Computed values

Task: estimate the r²SCAN result for In_Al in Ti2MoAlC2 [P63mc] (1 in 8).
Answer: density of states within about 0.4 eV of the Fermi level 0.340 states/eV per atom